compound & space group & functional & E_f [eV/atom] \\
\hline
rhombohedral InSeBr (indium selenobromide) & R3m & DFT-HSE06 & -0.78 \\